First-principles data

Ge1 Hg2 Te4 Zn1 [I-42m]; r2SCAN+rVV10; net spin moment: 0.00 μB per atom
LiSrGaN2 [P21/c]; HSE06 hybrid DFT; computed minimum direct band gap: 3.06 eV; computed band gap with SOC: 3.05 eV
Mg2CdS3 [Fdd2]; HSE06 hybrid DFT; computed bandgap: 3.57 eV
Ti3AlC [Pm-3m]; r2SCAN meta-GGA; average surface energy of the equilibrium crystal shape: 2.27 J/m²; surface area fraction of the dominant form on the equilibrium crystal shape: 64 %; Wulff shape flatness: 1; equilibrium crystal shape (ECS) elongation: 1; sphericity of the equilibrium crystal shape: 0.92; formation energy of a 5-nanometer particle: -0.397 eV atom⁻¹